First-principles data

Task: estimate the DFT-PBE result for Ba3ZrTi2O9 (space group Cmmm) (-3% uniaxial strain along [100]).
Answer: volume 13 Å³ per atom